First-principles data

hexagonal ordered W0.5Mo0.5S2 [P-6m2], +1% uniaxial strain along [11-20] | GFN1-xTB (tight binding) (remark: doubtful: it relaxed to a cell whose proportions differ from the given one's by over 8%) | hole mass (harmonic mean over directions): 0.711 m_e | energy relative to the unstrained cell: 0.870 meV/atom | uniaxial stress, positive in tension: 1.608 GPa